First-principles data

crystal	symmetry	system	theory	remark	result
aluminum-doped Hf0.5Zr0.5O2 in the polar Pca2_1 phase, Al on 18.8% of cation sites with compensating V_O on 4.69% of O sites	-	cell and ions relaxed to zero stress, single Hf13Zr13Al6O61 SQS cell	r²SCAN+rVV10	-	mass density 7.388 g cm⁻³; effective polar phonon frequency ω_eff 313 cm⁻¹
P21/c monoclinic phase of HfO2 with Ba dopants at 3.12% of cation sites and charge-neutralizing O vacancies at 1.56% of sites	-	polar-phase (111) in-plane lattice, ε∥ = +2%, this phase in its lowest-energy epitaxial orientation, single quasirandom Hf31BaO63 supercell	r²SCAN+rVV10	-	mass density 10.358 g cm⁻³; effective polar phonon frequency ω_eff 333 cm⁻¹
polar orthorhombic (Pca21) ZrO2 with Sr on 6.25% of the cation sites and Mo on 6.25% of the cation sites	-	stress-free, one quasi-random Zr28Sr2Mo2O64 cell	r²SCAN+rVV10	-	mass density 5.941 g cm⁻³; effective polar phonon frequency ω_eff 268 cm⁻¹
Ta2O5 in non-crystalline form	-	across 5 models of 105 atoms each	r²SCAN+rVV10	a learned potential made the glass	density 7.72 g/cm³
wurtzite-structure AlN with 16.7% of its cation sites occupied by Y	-	(0001) thin film under 0% biaxial strain, one quasirandom Al40Y8N48 supercell	r²SCAN+rVV10	-	mass density 3.731 g cm⁻³; effective polar phonon frequency perpendicular to the c axis 600 cm⁻¹; effective polar phonon frequency along c 520 cm⁻¹
polar orthorhombic HfO2 (space group Pca2₁)	-	(101)-oriented film, +2% biaxial strain	r²SCAN+rVV10	-	mass density 10.318 g cm⁻³; effective polar phonon frequency ω_eff 290 cm⁻¹
lutetium-doped tetragonal ZrO2 (space group P42/nmc) with Lu on 6.25% of its cation sites and compensating vacancies on 1.56% of its O sites	-	polar-phase (001) in-plane lattice, ε∥ = 0%, this phase in its lowest-energy epitaxial orientation, single quasirandom Zr30Lu2O63 supercell	r²SCAN+rVV10	-	mass density 6.248 g cm⁻³; effective polar phonon frequency ω_eff 212 cm⁻¹
tetragonal (P42/nmc) ZrO2 doped with 6.25 at.% Si (cation basis)	-	polar-phase (111) in-plane lattice, ε∥ = +2%, this phase in its lowest-energy epitaxial orientation, single quasirandom Zr30Si2O64 supercell	r²SCAN+rVV10	the tetragonal cell is distorted, and is tetragonal only on average	mass density 5.813 g cm⁻³; effective polar phonon frequency ω_eff 270 cm⁻¹
monoclinic (P21/c) HfO2 with La on 3.12% of the cation sites, Gd on 3.12% of the cation sites and compensating vacancies on 1.56% of the O sites	-	stress-free, one quasi-random Hf30LaGdO63 cell	r²SCAN+rVV10	-	mass density 9.946 g cm⁻³; effective polar phonon frequency ω_eff 334 cm⁻¹
PtSi	Pnma	randomly placed Pt vacancies, 12.0 per 100 lattice sites, or 24% of the Pt sites	GGA-PBEsol	the perfect host distorts too; a cell changed shape, which a film might not allow	ρ 10.6 g cm⁻³; volume dilatation referred to a perfect lattice of as many sites (uncertain by no less than 0.5 percentage points) -7.3 %
tetragonal (P42/nmc) Hf0.5Zr0.5O2 with La on 6.25% of the cation sites, compensating vacancies on 1.56% of the O sites and uncompensated vacancies on 3.12% of the O sites	-	stress-free, one quasi-random Hf15Zr15La2O61 cell	r²SCAN+rVV10	the tetragonal cell is distorted, and is tetragonal only on average	mass density 8.116 g cm⁻³; effective polar phonon frequency ω_eff 241 cm⁻¹
strontium-doped ZrO2 in the polar Pca2_1 phase, Sr on 3.12% of cation sites with compensating V_O on 1.56% of O sites	-	(111) thin film under -1% biaxial strain, one quasirandom Zr31SrO63 supercell	r²SCAN+rVV10	-	mass density 6.030 g cm⁻³; effective polar phonon frequency ω_eff 308 cm⁻¹